r2SCAN+D4 gives Ca$_{2}$CdZnSe$_{4}$ (Amm2, orthorhombic) a static dielectric constant of 8. GGA-PBEsol gives SrCa$_{3}$S$_{4}$ (R$\bar{3}$m, rhombohedral) a static dielectric constant of 12. r²SCAN predicts that CaCdAl$_{8}$O$_{14}$ (C2, monoclinic) (uniaxial [010] strain of +0.75%) has a static dielectric constant of 9. GGA-PBEsol predicts that SrCa$_{3}$Sn$_{2}$O$_{8}$ (Pm, monoclinic) has a static dielectric constant of 13.